PtCaO<sub>2</sub> [No. 12] by r²SCAN -> mass per unit volume 8.33 g/cm³, energy above the convex hull of competing phases 110 meV/atom, cohesive energy E<sub>c</sub> 5.19 eV/atom
Cu<sub>7</sub>Nb [No. 225] by r²SCAN -> mass per unit volume 8.83 g/cm³, energy above the convex hull of competing phases 242 meV/atom, cohesive energy E<sub>c</sub> 3.98 eV/atom, N(E<sub>F</sub>) 0.38 per eV per atom